formula  space group  case  theory  result  experimental value
Pt2Ga3  P-3m1  -  PBE  density 11.70 g/cm³; mean distance to the nearest neighbour 2.557 Å; lattice constant a 4.308 Å; lattice constant c 5.293 Å; mean distance from the Pt site to its 11 nearest neighbours 2.760 Å  a = 4.22, c = 5.17 Å (D5_13)
monoclinic CoIrAl$_{5}$  #8  -  PBEsol  density 6.505 g/cm³; mean distance to the nearest neighbour 2.517 Å; lattice constant a 8.701 Å; lattice constant b 2.838 Å; lattice constant c 7.996 Å; β of the conventional cell 93.25 °  -
orthorhombic V$_{2}$PBr  #38  at 2.5 GPa  PBE  density 4.739 g/cm³; mean distance to the nearest neighbour 2.391 Å; shortest distance from P to its first shell of neighbours 2.328 Å; longest distance from P to its first shell of neighbours 2.429 Å; change in volume 3.203 %  -
monoclinic HfWTa$_{2}$Si$_{4}$  #6  -  PBE  density 11.12 g/cm³; mean distance to the nearest neighbour 2.548 Å; lattice constant a 4.960 Å; lattice constant b 4.003 Å; lattice constant c 6.293 Å; β of the conventional cell 90.12 °  -
trigonal WSTe  #164  -  PBE+D3(BJ)  density 9.204 g/cm³; mean distance to the nearest neighbour 2.522 Å; lattice constant a 3.321 Å; lattice constant c 12.97 Å; mean distance from the W site to its 6 nearest neighbours 2.570 Å  -
monoclinic TiSi$_{2}$O$_{6}$  #5  -  PBEsol  density 2.529 g/cm³; mean distance to the nearest neighbour 1.642 Å; lattice constant a 9.376 Å; lattice constant b 4.945 Å; lattice constant c 5.667 Å; β of the conventional cell 91.38 °  -
orthorhombic HfGeSi$_{2}$O$_{8}$  #47  -  r²SCAN  density 6.373 g/cm³; mean distance to the nearest neighbour 1.832 Å; lattice constant a 2.859 Å; lattice constant b 6.251 Å; lattice constant c 6.346 Å; mean distance from the Ge site to its 6 nearest neighbours 1.889 Å  -
orthorhombic Nb$_{2}$TiTaO$_{8}$  #47  -  PBEsol  density 6.580 g/cm³; mean distance to the nearest neighbour 1.998 Å; lattice constant a 2.933 Å; lattice constant b 6.800 Å; lattice constant c 6.865 Å; mean distance from the Ta site to its 6 nearest neighbours 2.006 Å  -